Computed values

When the (0001) facet of Th₂N₃H (P3m1, #156) is calculated with r2SCAN+rVV10 (remark: may be polar), the surface energy γ is 1.72 J/m2.
We ran r2SCAN+U on a neutral O vacancy in Tl2Mn2O7 (Fd-3m) (O-rich) and found that its defect formation enthalpy ΔHf is 1.74 eV.
When the (010) facet of Ba₂Pt₂Cd (Immm, #71) is calculated with DFT-PBE, the work function is 2.90 eV.
We ran DFT-PBEsol on anion-initiated CdS on Ga₃InAs₃Sb under −1.5% strain and found that its magnitude of the barrier-layer strain εb is 0.578 %.
When LaNi₄In (F-43m, #216) is calculated with DFT-r2SCAN, the ΔEf is -0.26 eV atom⁻¹.
When Cd4TeS3 (P-43m) is calculated with a learned potential, on slabs that it relaxed and DFT didn't, the area-weighted surface energy of the Wulff shape (MLIP-relaxed slabs, no DFT relaxation) is 0.48 J/m2, the relative area of the predominant {hkl} family on the equilibrium crystal shape (ECS), from MLIP-optimized slabs without DFT reoptimization is 96 %, the flatness of the Wulff polyhedron based on surface slabs relaxed only with a machine-learned force field is 1, the elongation of the Wulff polyhedron based on surface slabs relaxed by a machine-learned force field instead of DFT is 1 and the ECS sphericity from MLFF-relaxed slabs without DFT relaxation is 0.92.
When RbAlP₂O₆F₂ (P-3m1, #164) is calculated with DFT-r2SCAN, the magnetic moment per atom is 0.00 μ_B/atom.
We ran DFT-r2SCAN on aluminate sodalite Cd₄Al₆O₁₂S and found that its ΔEf is -2.56 eV atom⁻¹.